1. Sr8Ti5Re3O24 in Pm-3m: r²SCAN+U enthalpy of formation -3.1 eV/atom
2. monoclinic BiYBa2O6 in C2/m, monoclinic: HSE06 calculated E_gap 3.8 eV
3. tetragonal Ir2Si3 in P-4c2, tetragonal: r2SCAN calculated E_gap 0.0 eV
4. monoclinic Ti2Te3 in C2/m, monoclinic: r²SCAN+rVV10 shear modulus of elasticity 36 GPa, E 88 GPa
5. orthorhombic Pt3ZnO4 (010) in Cmmm, orthorhombic: r2SCAN surface energy 1.4 J/m²
6. monoclinic WIrSe5 in P2_1/c, monoclinic: r²SCAN+rVV10 ρ 8.17 g/cc, E_hull (compound itself excluded from the hull) 59 meV atom⁻¹, crystal binding energy relative to isolated atoms 4.61 eV/atom
7. monoclinic Al2La4O9 in P2_1/c, monoclinic, spin-paired calculation: r2SCAN cell volume per atom 16 Å^3/atom
8. GeMo2N4 in Pc: r2SCAN enthalpy of formation -0.3 eV/atom
9. orthorhombic Ga3Cu8Ti5 in Pmmm, orthorhombic: r2SCAN (remark: the magnetic order is undecided) largest site-resolved magnetic moment 0.91 Bohr magnetons, saturation magnetic polarisation J_s 0.11 T, absolute spin polarisation at the Fermi level 23 %, energy by which FM order is favored over the best competing order 2 meV per magnetic atom
10. triclinic MnAg4O3S in P1, triclinic: r²SCAN+rVV10 enthalpy of formation -0.9 eV/atom
11. monoclinic Sc2Mn2Se5 in Cm, monoclinic: r²SCAN+rVV10 largest site-resolved magnetic moment 4.37 Bohr magnetons, saturation magnetic polarisation J_s 0.00 T, energy by which FM order is favored over the best competing order -139 meV per magnetic atom
12. rhombohedral BiCsTe2 (10-14) in R-3m, rhombohedral: r²SCAN+rVV10 IP 4.5 eV